{"compound": "Ti₂TaFe₆AlSi₂", "space_group": "Immm", "method": "r²SCAN+rVV10", "ρ [g cm⁻³]": 8.25, "energy above the convex hull of competing phases [meV atom⁻¹]": 29, "atomisation energy per atom [eV/atom]": 5.53}
{"compound": "BaB₄N₅H", "space_group": "P2₁/c", "method": "r²SCAN", "ρ [g cm⁻³]": 3.02, "energy above the convex hull of competing phases [meV atom⁻¹]": 26, "atomisation energy per atom [eV/atom]": 6.03}
{"compound": "TlInW₂O₈", "space_group": "P3̄m1", "method": "r²SCAN+rVV10", "ρ [g cm⁻³]": 6.24, "energy above the convex hull of competing phases [meV atom⁻¹]": 75, "atomisation energy per atom [eV/atom]": 5.77}
{"compound": "Pt₄HgCdB₂", "space_group": "I4̄2m", "method": "GGA-PBEsol", "ρ [g cm⁻³]": 12.72, "energy above the convex hull of competing phases [meV atom⁻¹]": 106, "DOS(EF) [per eV per atom]": 0.11}